Computed values

| compound | symmetry | system | method | remark | surface energy [J/m2] |
|---|---|---|---|---|---|
| Mo$_6$Co$_5$Si$_7$ | C2/m | (40$\bar{1}$)-oriented surface, non-spin-polarized | r²SCAN | - | 2.54 |
| CaY$_2$O$_4$ | I$\bar{4}$2d | (100)-oriented surface | r²SCAN | - | 1.23 |
| Cs$_{15}$Bi(PO$_4$)$_4$Se$_4$ | P1 | (121)-oriented surface | r²SCAN | perhaps lowered by a distortion | 0.22 |
| LaCdBiO | P4/nmm | (101) surface | r²SCAN | - | 0.59 |
| LiMgCo$_2$Mn$_4$S$_8$ | P$\bar{4}$2m | (110)-oriented surface | r²SCAN | - | 0.65 |
| Co2VSi | Fm-3m | (211) surface | r²SCAN | - | 2.58 |
| triphosphorus pentanitride | P2$_1$/c | (10$\bar{2}$)-oriented surface | r²SCAN | - | 0.63 |
| KTlBiF6 | Pc | (100) surface | r²SCAN | - | 0.23 |
| LN-type zinc metastannate | - | (11$\bar{2}$3)-oriented surface | r²SCAN | may be polar | 1.73 |
| Cr$_5$Si$_3$ | F222 | (210)-oriented surface | r²SCAN | - | 1.87 |
| Zr$_3$N | P$\bar{3}$1m | (2$\bar{1}$$\bar{1}$2)-oriented surface | r²SCAN | - | 1.96 |
| zirconium nitride | P6$_3$/mmc | (10$\bar{1}$0)-oriented surface | GGA-PBEsol | - | 1.78 |
| Be2SiC2 | P63mc | (10-10) surface | r²SCAN | - | 2.32 |
| ruthenium dioxide | P4$_2$/mnm | (100)-oriented surface | r²SCAN | - | 1.73 |
| Mn$_4$GaGe | P$\bar{6}$m2 | (10$\bar{1}$2)-oriented surface | r²SCAN | - | 1.32 |
| ZrCo$_3$ | R$\bar{3}$m | (0001)-oriented surface | r²SCAN | - | 2.29 |
| ScMn$_2$GaGe | I4mm | (105)-oriented surface | r²SCAN | - | 1.28 |
| Ge$_6$AsTe$_6$Br$_3$ | R3m | (10$\bar{1}$4)-oriented surface | r2SCAN+rVV10 | may be polar | 0.24 |
| NiPd$_2$Zn | Fm$\bar{3}$m | (110)-oriented surface | r²SCAN | - | 1.55 |
| HfFeNi$_4$ | F$\bar{4}$3m | (100)-oriented surface | r²SCAN | - | 2.39 |
| SrCoSi | P4/nmm | (001)-oriented surface, non-spin-polarized | GGA-PBEsol | - | 0.35 |
| Zr$_2$Nb$_4$Fe$_7$ | R$\bar{3}$m | (11$\bar{2}$6)-oriented surface | r²SCAN | - | 2.48 |
| La$_2$MgSiO$_6$ | R$\bar{3}$ | (11$\bar{2}$0)-oriented surface | r²SCAN | may be polar | 2.61 |
| NaSrBiO4 | P4122 | (001) surface, another cut | r²SCAN | may be polar | 0.73 |
| K$_5$NaHg$_3$PbSn$_2$ | Amm2 | (031)-oriented surface | r2SCAN+rVV10 | - | 0.42 |
| K5Ti6Te12 | C2/m | (101) surface | r2SCAN+rVV10 | - | 0.30 |
| Pm$_3$Sc$_3$Tl$_2$C$_2$ | R$\bar{3}$m | (10$\bar{1}$1)-oriented surface | r²SCAN | perhaps lowered by a distortion | 1.09 |
| Ni$_2$FeSbO$_6$ | R3 | (10$\bar{1}$4)-oriented surface | r2SCAN+U | may be polar | 1.56 |
| Li$_6$Tc$_3$N$_6$HF$_2$ | P6$_3$/mcm | (0001)-oriented surface | r²SCAN | - | 1.22 |
| Bi$_2$Po$_2$Te | Pnma | (101)-oriented surface | r2SCAN+rVV10 | - | 0.30 |
| AgCu$_2$AsS$_4$ | I$\bar{4}$2m | (110)-oriented surface | r2SCAN+rVV10 | may be polar | 0.54 |
| Ta$_{24}$Os$_5$Au$_3$ | C222 | (201)-oriented surface | r²SCAN | - | 3.08 |